[rev-vdW-DF2] dmap adsorbed on Ni/Si-terminated NiSi(111), dmap: 1-dimethylamino-2-propoxide: shortest O-Si distance (adsorbate O, surface Si) = 1.67 angstrom, shortest N-Si distance (adsorbate N, surface Si) = 2.23 angstrom, intra-adsorbate C–C bond length = 1.53 angstrom, r(C–O) within the adsorbate = 1.42 angstrom, maximum C-N bond length within the adsorbate = 1.50 angstrom